First-principles data

crystal; space group; case; method; remark; ²⁷Al isotropic hyperfine coupling constant [MHz]; axial part b of the aluminum-27 hyperfine interaction (A∥ = A_iso + 2b) [MHz]
alpha-Al2O3; R-3c; Re on Al's site, charge -1, spin 1/2, about C1 symmetry, nucleus: Al with 6 O at 1.81 to 1.99 Å, 3.51 Å from the atom with the most spin; PBEsol on HSE06 geometries; the isotropic part lacks core polarization; 7.59; 0.81